Simulation summary

Compound & Symmetry & Case & Method & Remark & E_f [eV] \\
\hline
CdHgSSe & R3m & neutral S vacancy, under -3% of biaxial strain in the (0001) plane (on the ordered crystal's own axes), 28-atom cell, from the pure elements & TPSS & doubtful: it includes the strain energy of another functional's geometry & 0.82 \\
InGa3As4 & Amm2 & V_As^{0} (next to 4 Ga), 32-atom cell, from the pure elements & PET-OMat-S+D3(BJ) (machine-learned potential) & - & 3.17 \\
SnGeSi4 & Imm2 & Sn_Ge^{0}, 30-atom cell, from the pure elements & revPBE & doubtful: it includes the strain energy of another functional's geometry & 0.40 \\
HfZrO4 & I41/a & neutral O vacancy, 24-atom cell, from the pure elements & r²SCAN & - & 6.46 \\
cubic indium(III) nitride & - & O_i^{0}, 32-atom cell, In-rich & PBEsol & - & 0.86 \\
Hf2TiCN2 & P3m1 & V_N^{0} (next to 6 Hf), 24-atom cell, from the pure elements & r²SCAN & - & 3.93 \\
TaNbN2 & Pmm2 & Nb_Ta^{0} (site 2 of 2), 24-atom cell, from the pure elements & PBE & doubtful: it includes the strain energy of another functional's geometry & -0.02 \\
Bi2InSbTe6 & - & V_Te^{0} (site 6 of 6) in a sheet, 20-atom cell, from the pure elements & PBEsol+D3(BJ) & doubtful: it includes the strain energy of another functional's geometry & 1.12 \\
MoAlB MAB phase & - & Al_B^{0}, 30-atom cell, from the pure elements & PBEsol & - & 2.92 \\
RuC2 & Pmmn & V_Ru^{0}, 24-atom cell, Ru-rich & SevenNet-l3i5 (machine-learned potential) & - & 0.85 \\
BaAg2Se2 & I4/mmm & V_Ag^{0}, 25-atom cell, from the pure elements & PBE+D3 & doubtful: it includes the strain energy of another functional's geometry & 0.89 \\
InGaAl2O6 & R3 & Al_In^{0}, 40-atom cell, from the pure elements & PBE & doubtful: it includes the strain energy of another functional's geometry & -3.65 \\